Computed values

Crystal	Symmetry	Case	Method	Remark	E_surf [J m-2]
tetragonal YCuSb2(100) slab	P4/nmm	6.4 Å thick film	rev-vdW-DF2	doubtful: it includes the strain energy of another functional's geometry	1.06
trigonal Ni3Cu5In4(10-10) slab	P-3m1	3.7 Å thick film	r²SCAN+rVV10	-	1.48
rock-salt TmSb(001) slab	-	12.2 Å thick film	MACE-MPA-0 (machine-learned potential)	-	0.59
monoclinic Au3Sn2Bi2(110) slab	C2/m	8.1 Å thick film	HISS	doubtful: it includes the strain energy of another functional's geometry	0.45
monoclinic Rb2MoO2S2(001) slab	C2/c	8.4 Å thick film	r²SCAN+SOC	-	0.16
orthorhombic MgPb4S4Se(100) slab	Imm2	6.1 Å thick film	revTPSS	doubtful: it includes the strain energy of another functional's geometry	0.71
tetragonal TiNiGe2(100) slab	P4/nmm	5.5 Å thick film	HSE03	doubtful: it includes the strain energy of another functional's geometry	1.81
BaOsF6	R-3m	(11-20) surface, 11.3 Å film	HSE06	-	0.19
orthorhombic Ru6Al5P(001) slab	Immm	12.5 Å thick film	HSE12s	doubtful: it includes the strain energy of another functional's geometry	2.65
Ta2Ru	I4/mmm	(001) surface, 4.8 Å film	PET-MAD-S 1.6 (machine-learned potential)	-	3.67
tetragonal ordered Ta0.5Nb0.5C(001) slab	I41/amd	4.4 Å thick film	PBEsol	-	1.91
monoclinic Fe2Pd8Ag(100) slab	C2/m	13.2 Å thick film	MACE-MPA-0 (machine-learned potential)	-	1.75
ScTaCo2Bi2	Pmn21	(010) surface, 8.6 Å film	r²SCAN	-	1.78
Pt3Pd	P63/mmc	(0001) surface, 4.6 Å film	PBEsol	-	1.63
monoclinic Ba2CaUO6(010) slab	P21/c	6.1 Å thick film	r²SCAN	-	1.14
monoclinic Ca2Cr3O8(110) slab	C2/m	10.2 Å thick film	r²SCAN	doubtful: it includes the strain energy of another functional's geometry	0.87